According to PBEsol, the band of the bend of OH bonded to Hf and Si (one mode per cell) at the reacting site after the step O-HfCl3* + Me2NNH2 → O-HfCl2(NHNMe2)* + HCl (earlier: HfCl4 binds at O-H and loses Cl as HCl) on low-cristobalite SiO<sub>2</sub>(101) (single-silanol coverage: 4.9 nm⁻²) (cell area 1.6 nm²) (remark: such values missed their lab check in r2SCAN+rVV10; the product may have lower forms) has a harmonic vibrational wavenumber ν̃ of 944 1/cm.